Calculations on tetragonal Cu$_{2}$HgSiTe$_{4}$(110) on top of orthorhombic BiInO$_{3}$(010) with r2SCAN+rVV10 yield an interface dipole of 0.16 eV. Calculations on interstitial O in BaTiO3 [Amm2] (in the growth that favours it most) with r2SCAN with HSE06 band edges (remark: By its imaginary polar vibration the perfect crystal would distort at 0 K, and these numbers are for the undistorted form) yield a formation energy with Fermi level at valence band top (charge +1) of 1.99 eV, a formation energy with Fermi level at valence band top (charge 0) of 2.83 eV, a formation energy with Fermi level at valence band top (charge -1) of 6.23 eV and a formation energy with Fermi level at valence band top (charge -2) of 8.16 eV. Calculations on Rb₃KHg₂F₉ [P3̄m1] with DFT (r2SCAN) yield a field gradient Vzz (Hg) of 4.14 ×10²¹ V/m² and a field gradient's asymmetry (Hg) of 0.00. With DFT (r2SCAN), we obtain for Sr2Ag3AuAl4 [P-4m2] a field gradient Vzz (Au) of 2.89 ×10²¹ V/m² and a field gradient's asymmetry (Au) of 0.00. With r2SCAN with HSE06 band edges, we obtain for a Ni-for-Mg substitution in clinoenstatite (magnesium metasilicate) [P2$_{1}$/c, monoclinic] (on the 4e position, fractional coordinates 0.25, 0.65, 0.47) (remark: further charges may be stable) a transition level above valence band (+2/+1) of 0.35 eV. With r2SCAN+rVV10 with HSE06 band edges, we obtain for cubic Dy$_{2}$O$_{3}$(110) on cubic Bi$_{12}$GeO$_{20}$(110) (remark: 4f levels left out; this method missed its lab check) a conduction offset (film less substrate) of 2.05 eV. With DFT (r2SCAN), we obtain for CaFeY$_{3}$ [Pm$\bar{3}$m, cubic] a Curie temperature of 244 K, a mean field temperature of 313 K, a Curie Weiss temperature of 313 K and a magnon bandwidth of 171 meV. Calculations on Ca$_{2}$LaNi$_{3}$Pt$_{6}$ [R$\bar{3}$m, rhombohedral] with DFT (r2SCAN) yield a Curie Weiss temperature of 174 K. Calculations on NaCu3F8 [C2/m] with DFT (r2SCAN) yield a field gradient Vzz (Na) of -0.84 ×10²¹ V/m², a field gradient's asymmetry (Na) of 0.80, a quadrupole coupling size (Na) of 2.10 MHz and a highest NQR line (Na) of 1.16 MHz. Calculations on MgMnSb [P4/nmm, tetragonal] with r2SCAN + SOC yield a magnetic anisotropy constant of 0.15 MJ/m³ and a magnetic anisotropy energy of 0.058 meV per magnetic atom. With DFT (r2SCAN), we obtain for SrAg3Au2 [P6/mmm] a field gradient Vzz (Au) of -22.9 ×10²¹ V/m², a field gradient's asymmetry (Au) of 0.00, a quadrupole coupling size (Au) of 302 MHz and a highest NQR line (Au) of 151 MHz. With r2SCAN+rVV10, we obtain for Pt(111) on SiO2(0001) (quartz structure) a spacing of 3.08 Å. With DFT (r2SCAN), we obtain for C$_{3}$GdNa$_{3}$O$_{9}$ [Ama2, orthorhombic] (at a temperature of 300 K) a frequency below which heat is carried in 100 nm grains (50%) of 56 cm-1 and a frequency below which heat is carried in 100 nm grains (90%) of 164 cm-1. With r2SCAN+U, we obtain for Cu$_{3}$Fe$_{4}$O$_{12}$Sm [Im$\bar{3}$, cubic] (at a temperature of 600 K) a frequency below which heat is carried in 100 nm grains (50%) of 78 cm-1 and a frequency below which heat is carried in 100 nm grains (90%) of 302 cm-1. With r2SCAN+U, we obtain for Mg$_{2}$MnO$_{6}$W [R3, rhombohedral] a rms displacement along one axis at 298 K (Mg) of 0.076 Å, a rms displacement along one axis at 298 K (Mn) of 0.076 Å, a rms displacement along one axis at 298 K (W) of 0.057 Å and a rms displacement along one axis at 298 K (O) of 0.076 Å. Calculations on AlFe$_{14}$W [P4/mmm, tetragonal] with DFT (r2SCAN) yield a bulk modulus of 178 GPa. With HSE06 + SOC, we obtain for p-type conduction in CuInSSe [I2$_{1}$2$_{1}$2$_{1}$, orthorhombic] a Seebeck coefficient at 300 K (doping 1e+18 per cm³) of 541 μV/K, a Seebeck coefficient at 300 K (doping 1e+19 per cm³) of 347 μV/K, a Seebeck coefficient at 300 K (doping 1e+20 per cm³) of 176 μV/K and a Seebeck coefficient at 300 K (doping 1e+21 per cm³) of 66 μV/K. Calculations on magnesium cyanamide [R$\bar{3}$m, rhombohedral] (at a temperature of 600 K) with DFT (r2SCAN) yield a frequency below which heat is carried (50%) of 169 cm-1 and a frequency below which heat is carried (90%) of 301 cm-1. With r2SCAN + SOC, we obtain for FeMnY$_{2}$ [R3m, rhombohedral] an orbital moments (spins along c, Mn) of 0.002 μB, an orbital moments (spins along c, Fe) of 0.027 μB and an orbital moments (spins along a, Mn) of 0.011 μB. With r2SCAN with HSE06 band edges, we obtain for a Ta-for-Pb substitution in PZT 50/50 [R3m, rhombohedral] (3a site, fractional coordinates 0, 0, 0, growth limit where the defect forms most readily) (remark: further charges may be stable) a formation energy with Fermi level at valence band top (charge +2) of -0.23 eV. With r2SCAN + SOC, we obtain for electrons in Bi3InTe6 [R3m] (remark: The undoped crystal's own electrons and holes change the coefficient by 10 μV/K or more up to 10¹⁹ per cm³ at 300 K, up to 10¹⁹ at 600 K and up to 10²⁰ at 900 K, and the second set's often at heavier doping and lower temperature too. Those values hang on the gap, and on giving electrons and holes the same relaxation time. r2SCAN usually makes a gap too narrow. HSE06 gives these bands a gap of 0.03 eV) a Seebeck coefficient at 600 K (doping 1e+21 per cm³) of -58 μV/K. Calculations on the 193Ir Mössbauer spectrum of In$_{2}$Ir$_{3}$La$_{5}$ [I2$_{1}$3, cubic] with DFT (r2SCAN) yield a quadrupole splitting (Ir) of 5.95 mm/s, a field gradient Vzz (Ir) of 34.0 ×10²¹ V/m² and a field gradient's asymmetry (Ir) of 0.93. With DFT (r2SCAN), we obtain for Ca4RhSn [C2/c] a calculated band gap of 0.00 eV. Calculations on CrNiRu$_{3}$ [P2$_{1}$/m, monoclinic] with r2SCAN + SOC yield a magnetic anisotropy constant of 0.11 MJ/m³ and a magnetic anisotropy energy of 0.044 meV per magnetic atom.